* Ru (space group Fm-3m, #225), neutral interstitial carbon (C_i), supercell of 27 atoms: AM05 density of states within about 0.4 eV of the Fermi energy 0.925 states/eV per atom
* O6 Sr2 Ta1 Ti1 (space group Fm-3m, #225): DFT (PBE) density of states within about 0.4 eV of the Fermi energy 0.222 states/eV per atom
* famatinite Cu3SbS4 (space group I-42m, #121): r2SCAN meta-GGA density of states within about 0.4 eV of the Fermi energy 0.223 states/eV per atom
* 1T-PtSe2 (space group P-3m1, #164): PBE+D3(BJ) density of states within about 0.4 eV of the Fermi energy 0.250 states/eV per atom
* C1 Ge5 (space group P3m1, #156): r2SCAN meta-GGA density of states within about 0.4 eV of the Fermi energy 0.088 states/eV per atom
* Au6 Mo3 Pt6 W1 (space group I4mm, #107): DFT (PBEsol) density of states within about 0.4 eV of the Fermi energy 1.210 states/eV per atom, near-E_F spin polarization 7.49 %, largest single-site spin moment (m_max) 1.964 μ_B
* Cd1 In2 Li4 Pd1 (space group R3m, #160), neutral cadmium on the lithium site (Cd_Li) (site 2 of 4), supercell of 32 atoms: DFT (PBE) density of states within about 0.4 eV of the Fermi energy 0.333 states/eV per atom
* Ga1 Pb1 Ta6 (space group Pm-3, #200), neutral vacancy on the lead sublattice (V_Pb), supercell of 32 atoms: DFT (PBE) density of states within about 0.4 eV of the Fermi energy 1.159 states/eV per atom